Calculated properties

With DFT (r2SCAN), we obtain for Ti<sub>2</sub>CrPt<sub>9</sub> in P4/mmm a net magnetization of 0.3 μB/atom. With r2SCAN+rVV10, we obtain for C<sub>4</sub>H<sub>8</sub>AgBF<sub>4</sub>S<sub>2</sub> in P-1 an average Bader volume per Ag atom of 21.5 Å3, an average Bader volume per B atom of 1.0 Å3, an average Bader volume per C atom of 9.0 Å3, an average Bader volume per H atom of 5.9 Å3, an average Bader volume per S atom of 20.0 Å3 and an average Bader volume per F atom of 15.7 Å3.